Relaxed structures from a DFT study of Ge on La's site next to N on O's site in La2O3 (P-3m1); on the O site with 4 La at a mean 2.39 Å

They can include metastable forms, forms that only their symmetry keeps from distorting, and reference structures, such as a clean host or a free molecule. Many lattices were held, and may come from another functional. Learned potentials proposed many of the starting structures, and made any amorphous part.

A supercell with the defect (1 Ge, 47 La, 1 N and 71 O atoms, charge +1, net moment 1 μB), relaxed in HSE06:
120
Lattice="0 13.6321 0 11.8057 -6.816 0 0 -6.816 -12.254" pbc="T T T"
O 9.839 -10.217 -12.22
O 5.967 -3.438 -12.244
O 1.885 3.359 -12.247
La 5.916 -1.157 -10.759
La 3.892 2.275 -10.751
La 11.792 -11.385 -10.7
La 9.835 -7.97 -10.65
La 5.889 -7.948 -10.721
La 3.981 -4.542 -10.739
La 7.876 -4.51 -10.698
La 1.981 -1.124 -10.712
La 9.851 -1.119 -10.702
La 0.008 2.305 -10.682
La 7.882 2.257 -10.712
La 1.929 5.664 -10.721
O 5.869 1.134 -10.176
O 7.852 -9.083 -10.064
O 2.003 -5.678 -10.145
O 5.925 -5.69 -10.079
O 9.841 -5.698 -10.076
O 0.012 -2.269 -10.079
O 3.939 -2.278 -10.11
O 7.894 -2.238 -10.079
O 11.777 -2.25 -10.059
O 1.963 1.133 -10.062
O 3.922 4.543 -10.124
O 9.837 1.114 -10.039
O 5.896 -1.165 -8.367
O 11.79 -11.333 -8.336
O 5.885 -7.949 -8.274
O 4.02 -4.507 -8.292
O 7.853 -4.506 -8.305
O 1.979 -1.135 -8.269
O 0.028 2.306 -8.274
O 3.886 2.304 -8.327
O 7.885 2.286 -8.325
O 1.956 5.645 -8.308
O 9.839 -8.026 -8.223
O 9.845 -1.132 -8.191
La 3.955 -2.253 -7.654
La 5.888 1.131 -7.677
La 3.911 4.542 -7.659
La 1.99 7.968 -7.67
La 5.945 -5.676 -7.639
La 9.837 -5.68 -7.631
La 0.036 -2.296 -7.637
La 7.857 -2.23 -7.589
La 1.966 1.149 -7.633
La 9.843 1.139 -7.581
La 7.83 4.515 -7.634
La 11.779 -2.26 -7.502
O 9.852 -3.776 -6.16
O 7.524 0.161 -6.241
O 0.35 7.109 -6.218
O 7.856 -6.761 -6.107
O 1.961 -3.421 -6.117
O 0.007 0.034 -6.072
O 3.982 -0.001 -6.126
O 1.956 3.433 -6.066
O 5.916 3.384 -6.123
O 3.88 6.806 -6.077
O 6.036 -3.311 -6.047
O 9.834 3.222 -6.025
La 5.928 -1.07 -4.656
La 1.973 5.752 -4.708
La 0.019 8.999 -4.656
La 9.839 -8.003 -4.595
La 11.763 -4.622 -4.637
La 3.952 -4.528 -4.58
La 7.949 -4.528 -4.64
La 1.968 -1.155 -4.602
La 7.837 2.195 -4.649
La 3.916 2.298 -4.596
La 5.906 5.692 -4.605
N 11.246 -2.067 -4.514
O 8.225 -1.994 -4.095
O 9.776 0.63 -4.12
O 3.952 -2.256 -3.957
O 7.855 4.509 -3.977
O 3.923 4.582 -3.967
O 5.93 7.973 -3.958
O 0.008 11.32 -3.973
O 9.835 -5.754 -3.9
Ge 9.774 -1.141 -3.941
O 1.971 1.119 -3.944
O 5.862 1.165 -3.898
O 2.017 7.97 -3.896
O 1.817 5.607 -2.31
O 7.885 -4.457 -2.226
O 5.974 -1.165 -2.229
O 1.961 -1.149 -2.154
O 7.947 2.221 -2.22
O 11.717 2.202 -2.231
O 0.002 2.334 -2.218
O 9.838 5.629 -2.17
O 5.901 5.687 -2.16
O 9.889 -1.171 -2.129
O 3.916 2.302 -2.147
O 3.952 9.101 -2.134
La 3.876 4.585 -1.562
La 9.834 -5.711 -1.515
La 3.971 -2.243 -1.54
La 1.96 1.134 -1.531
La 5.899 1.135 -1.519
La 7.864 4.506 -1.55
La 1.947 7.922 -1.526
La 5.939 7.973 -1.546
La 0 11.304 -1.545
La 7.835 -2.277 -1.386
La 9.835 1.146 -1.367
La 0.036 4.488 -1.319
O 5.974 -3.338 -0.05
O 4.025 -0.001 -0.064
O 3.791 6.763 -0.075
O 11.767 -6.784 -0.008
O 7.914 -0.05 -0.027
O 11.8 -0.042 -0.013
O 9.842 3.321 -0.014
O 1.913 3.474 -0.046
O 7.911 6.871 -0.049
